Compound & System & Theory & Remark & Energetically favored charge state with EF at the VBM of germanium [e] & Stable charge state with the Fermi level at the conduction band minimum of Ge [e] \\
\hline
Ge vacancy defect near the (001) Ge/GeO2 interface & d = 2.1 Å into Ge from interface 1, 4 bonded Ge neighbours & DFT-r2SCAN & one site in one model; shallow levels aren't counted; the defect moves or rebonds away from this site; includes a wider rearrangement of the stack & 0.00 & -2 \\